DFT results

We ran r²SCAN+rVV10 on triclinic Ag₁₅Sn₇TcBSe₈S₁₆ [P1, #1] and found that its largest local moment is 3.11 μ_B, its magnetisation μ0M is 0.00 T and its energetic preference for ferromagnetism over the lowest-lying alternative ordering is -6 meV per magnetic atom.